First-principles data

LDA gives a 2D sheet of InTe (indium monotelluride) (R3m) (layer count 2) (remark: doubtful) a conduction-band effective mass of 0.11 m_0. rSCAN predicts that GaAl2AsSb2 (Imm2) has a conduction-band effective mass of 0.17 m_0. GGA-PBE predicts that SnHfGeSiO8 (Pmmm) has a conduction-band effective mass of 0.29 m_0. GGA-PBEsol gives Be3ZnO4 (Amm2) a conduction-band effective mass of 0.46 m_0.